compound & symmetry & theory & result \\
\hline
Cd4TeSe3 & P-43m & bond-order (force field) & highest Γ-point phonon frequency of the simulation cell 223.2 1/cm; energy of mixing ΔE$_{mix}$ (reference states: CdTe and CdSe, both in space group F$\bar{4}$3m) 4.681 meV per atom \\
MgZnSe2 & P63mc & DFT (PBE) & bulk modulus K 50 GPa \\
monoclinic Ga$_3$InSe$_4$ & Cm, #8 & PBE+D3(BJ) & average interlayer distance d 8.054 Å \\
tetragonal CGe$_5$Si$_2$ & P$\bar{4}$2m, #111 & DFT (PBE) & mean atomic volume 20 Å^3/atom \\